Calculated properties

Ti(CH3)Cl3 + SiH(CH3)3 → TiH(CH3)Cl2 + SiCl(CH3)3 (gas-phase ligand exchange)
functional: transition-state theory with Eckart tunneling on PBE0-D3(BJ)//ωB97X-D3(BJ)
remark: not checked against measurements
log₁₀[k∞(100 °C)/(cm³ molec⁻¹ s⁻¹)]: -28.0
log₁₀[k∞(200 °C)/(cm³ molec⁻¹ s⁻¹)]: -25.3
log₁₀[k∞(300 °C)/(cm³ molec⁻¹ s⁻¹)]: -23.6
log₁₀[k∞(400 °C)/(cm³ molec⁻¹ s⁻¹)]: -22.3

cubic diamond (carbon), substitutional W atom, charge 0, spin 1, about Td symmetry, nucleus: C with 4 C at 1.54 to 1.56 Å, 2.96 Å from the atom with the most spin, mean of 12 alike
functional: PBEsol on HSE06 geometries
carbon-13 contact hyperfine coupling: 0.62 MHz
anisotropic ¹³C HFC A_aniso (A∥ = A_iso + 2A_aniso): 0.62 MHz
atomic spin population (Voronoi partitioning): 0.005 electrons

densified amorphous SiO2, reaction Si-O + H2 → Si-H + H-O of one molecule with one Si-O bond, at one 1.63 Å bond picked as typical, with the attacked Si bonded to 4 O, and the leaving O to 2 Si at an angle of 131° to the bond
functional: r2SCAN on r2SCAN+rVV10 geometries
remark: barely checked against measurements; the glass is a bond-switching model; probably about 0.2 eV too low, to judge by coupled cluster on molecules; a higher saddle may lie on the way
ΔE‡ (relative to the separated gas molecule and glass): 2.77 eV
activation energy relative to the molecule's lowest-energy state next to the bond: 2.70 eV

Ru(0001)-(2×2) with 0.25 ML of O in hcp sites, Cl atom (bonded to Nb, and to Ru of the surface; one of 2 alike) of intact adsorbed NbCl5, coverage 0.99 per nm²
functional: PBEsol ΔSCF on r2SCAN+rVV10 geometries
remark: not checked against measurements
ΔEB(Cl 2p3/2) + Φ(adsorbate-free surface), relative to the average over 5 Cl bonded to Nb in gaseous NbCl5: -1.93 eV

amorphous In-Zn-O with In:Zn = 1:2, O atom (bonded to 2 In and 2 Zn; 3.37 Å from the defect) at interstitial H (charge +1; as a hydroxyl; nearest metals Zn at 2.5 Å, In at 2.6 Å, Zn at 2.6 Å, Zn at 2.6 Å and In at 3.0 Å)
functional: LAK on r2SCAN geometries
remark: such values missed their lab check; a learned potential made the glass; includes a lasting rearrangement of the glass
¹⁷O quadrupolar coupling constant C_Q: -1.94 MHz

gaseous SeH(NiPr2), name: (diisopropylamido)hydridoselenium
functional: binary-encounter-Bethe (BEB) theory on G0W0 levels//ωB97X-D3(BJ)
remark: not checked against measurements
electron impact energy at maximum σ_ion: 70 eV

Ga vacancy near the SiO2 interface on both polar faces of Al0.25Ga0.75N, 0.8 Å into the Al0.25Ga0.75N from interface 1, the metal face, (0001), of Al0.25Ga0.75N against SiO2, at a site bonded to 3 N + 1 O, Fermi level at the VBM of Al0.25Ga0.75N, against α-Ga
functional: HSE06
remark: one site in one model; includes a wider rearrangement of the stack; not converged with the cell's size; a hybrid's energy for a metal is a doubtful reference; not checked against measurements
formation energy (q = -1): 8.51 eV
formation energy (q = -3): 13.42 eV

NaCl-type GaN with 12.5% Ca and 12.5% Sn substitution on the cation sublattice, stress-free, one quasi-random Ga36Ca6Sn6N48 cell
functional: r2SCAN+rVV10
effective number of nearest neighbors of N: 4.4
mean bond length around N: 2.080 angstrom

diffusion of Ca along the Σ11 (113)[1-10] symmetric tilt GB in fcc Rh
functional: PBEsol
remark: the same calculation in r2SCAN missed its lab check
Em of the substitutional Ca–Rh vacancy pair along [1-10]: 2.64 eV
Em of the substitutional Ca–Rh vacancy pair along [33-2]: 3.26 eV

CH4* → CH3* + H* step on IrSi(011) with Si termination, axes b < a < c, and 10.2 F per nm² preadsorbed, 1.57 nm² cell
functional: RPBE//rev-vdW-DF2
remark: the surface itself rearranges; the layer rearranges into a lower form than its reference; an adsorbed state may be short-lived; the layer has a lower arrangement that the search missed; the search may have missed a lower arrangement of the layer; may include a further rebuilding of the surface; the products may have a lower form, or attract; a reactant or product has no intact minimum
activation barrier for the back reaction starting from separately adsorbed products: 0.25 eV

ordered Hf0.5Zr0.5O2 [Pc, no. 7], Y replacing Hf paired with the H interstitial, polar orthorhombic phase, Hf and Zr in alternate (001) planes, charge +1, spin 1/2, about C1 symmetry, nucleus: O with 2 Zr at 2.08 to 2.15 Å, 1 Hf at 2.17 Å and 1 Y at 3.06 Å, 2.74 Å from the atom with the most spin
functional: r2SCAN on HSE06 geometries
remark: in a test radical the isotropic part was over 25% off the all-electron value
isotropic hyperfine parameter a for ¹⁷O: -10.7 MHz
anisotropic part b of the ¹⁷O hyperfine interaction (A∥ = a_iso + 2b): -10.1 MHz

loss of one F atom from adsorbed IrF6 to the Ir(211) surface, leaving IrF5* and F*, at a silicon precoverage of 3.7 atoms per nm², 1.09 nm² cell
functional: rev-vdW-DF2
remark: this method missed its lab check on clean surfaces' barriers; further bonds break past the saddle
transition-state energy relative to the gas-phase reactant: -4.00 eV

Si vacancy with added H near the interface of nitrided SiO2 on 4H-SiC(11-20), 2.2 Å into the 4H-SiC from interface 1
functional: r2SCAN
remark: one site in one model; a nearby site is lower; a lower state of another sort isn't counted; not checked against measurements
dissociation energy for release of a free H atom, defect charge q = -3 in both initial and final states: 4.40 eV
H removal energy referenced to the free atom at EF = Ev + Eg of 4H-SiC (positive if bound): 4.40 eV

cubic Cu (copper) [Fm-3m, no. 225], decohesion at a (111) layer of silver atoms substituting for copper, 6.03 Ag per nm² or 1 per 3 primitive cells of the plane, neutral cell, cut between atomic planes 2.06 Å apart
functional: r2SCAN
energy per unit area to pull the two halves far apart without relaxation: 2.736 J/m2

Si-F cleavage by OH⁻(aq) in Si(OH)3-F, 6 further explicit waters, etchant at 1 mol/L, associative path
functional: r2SCAN-D4/SMD//B3LYP-D4
remark: this method missed its lab check
ΔG(separated reactants → reactant complex) at 25 °C: -34.4 kJ mol⁻¹
G(TS1) − G(separated reactants) for Si–O bond formation with H transfer at 25 °C: 19.7 kJ mol⁻¹
Gibbs energy of the addition intermediate at 25 °C measured from the isolated reactants: -22.3 kJ mol⁻¹
ΔG of TS2 vs. separated reactants (Si–F cleavage, 25 °C): -1.2 kJ mol⁻¹
relative free energy of the product complex (PC) at 25 °C, with the sum of the isolated reactants set to zero: -45.9 kJ mol⁻¹

bare α-Al2O3(1-102), ordered monolayer of the alcohol C10H5F17O (R-OH → RO* + H*, R = 1H,1H,2H,2H-perfluorodecyl, H* on a surface anion)
functional: r2SCAN+rVV10 on rev-vdW-DF2 geometries
remark: not checked against measurements; a small difference, which magnifies errors
ΔE per added molecule (2.05 → 2.74 molecules/nm², ΔE < 0 favorable): -1.6 eV
ΔE per added molecule (2.74 → 3.08 molecules/nm², ΔE < 0 favorable): -3.2 eV

monoclinic hafnium dioxide, Nb replacing Hf paired with the F interstitial, charge +1, spin 1/2, about C1 symmetry, nucleus: Hf with 7 O at 2.06 to 2.22 Å, 2.18 Å from the atom with the most spin
functional: DD-PBE0 on HSE06 geometries
remark: the isotropic part lacks core polarization
isotropic component of the ¹⁷⁷Hf hyperfine tensor: -16.3 MHz
¹⁷⁷Hf dipolar HFC A_dip (A∥ = A_iso + 2A_dip): -0.70 MHz

anatase TiO2 (I41/amd) with Ta/(Ta+Ti) = 1.56% (4.6×10²⁰ cm⁻³), periodic array of neutral dopants, at the undoped r2SCAN lattice, no spin-orbit coupling
functional: TASK on r2SCAN geometries
remark: not checked against measurements
scattering potential of the dopant for conduction electrons (product of cell volume and r.m.s. matrix element, wave vector change 0.66 Å⁻¹, 0.12 eV from the band edge): 6 eV Å³

aqueous-phase oxidation of Si(OH)3-Ge(SiH3)3 (a model cluster for SiGe) with H2O2 at the Si-Ge bond, 3 further explicit waters, etchant at 1 mol/L, an alternative to the lowest path found, multistep oxidation
functional: ωB97M-V/C-PCM//B3LYP-D4
remark: this method missed its lab check; ωB97M-V's barriers for Ge and SiGe are far above those from measured etch rates
free energy of activation ΔG_act (25 °C, max. rise from reactants or any prior minimum): 101.8 kJ mol⁻¹

reaction Pt(Cp)* → Pt* + (Cp)* on Pt(111)
functional: harmonic transition-state theory on RPBE//rev-vdW-DF2
log10(k1/s⁻¹), forward step, T = 200 °C: -2.4
log10(k1/s⁻¹), forward step, T = 300 °C: -0.1
log10(k1/s⁻¹), forward step, T = 400 °C: 1.6
log10(k_rev/s⁻¹) at 300 °C, per site at unit coverages: 8.4

gas-phase reaction RhCl3F3 + HCl → RhCl4F2 + HF
functional: transition-state theory with Eckart tunneling on CCSD(T)//ωB97X-D3(BJ)
remark: the same calculation in ωB97M-V missed its lab check on rates; a large T1 diagnostic; a ground state's spin is unsure; a species has a lower, rearranged form; overstated, as the saddle lies below the reactants; its basis overbinds saddles with such heavy atoms, so the barrier is probably too low
log₁₀[k∞(100 °C)/(cm³ molec⁻¹ s⁻¹)]: -11.3
log₁₀[k∞(200 °C)/(cm³ molec⁻¹ s⁻¹)]: -11.6
log₁₀[k∞(300 °C)/(cm³ molec⁻¹ s⁻¹)]: -11.8
log₁₀[k∞(400 °C)/(cm³ molec⁻¹ s⁻¹)]: -11.9

bixbyite indium sesquioxide [Ia-3, no. 206], Zn replacing In, on the In site with 6 O neighbours at a mean 2.19 Å, net spin 1 μB at charge 0 and 0 μB at charge -1, in a metastable form at charge 0
functional: DD-r2SCAN
remark: the same atoms are lower as another defect; such barriers missed their lab check, and real ones can be far lower
classical activation energy for electron capture at charge 0, from the CC diagram: 0.12 eV
Marcus barrier for electron capture in charge state 0: 0.33 eV

zinc-blende SiGe [F-43m], P on Si's site next to a vacancy of Si, an ordered alloy, net spin 2 μB at charge -1 and 1 μB at charge -2
functional: HSE06
remark: the same atoms are lower as another defect; the spin is unsure; such energies were too low in their lab check
vertical photoluminescence energy for electron capture at charge -1: 0.11 eV
vertical defect-to-conduction-band transition energy, initial charge -2: 0.46 eV
Eem^vert (h⁺ capture, initial q = -2): 0.63 eV
E_opt (vertical), hole photoionization to the valence band from charge -1: 0.98 eV

F-43m ZnTe with [Cl_Te] = 1.1×10²¹ cm⁻³ (6.25% of Te sites), periodic array of neutral dopants, at the undoped r2SCAN+rVV10 lattice, no spin-orbit coupling
functional: HSE06 on r2SCAN geometries
remark: this method missed its lab check
computed Eg(doped) − Eg(undoped), taken between host-like band edges: -0.301 eV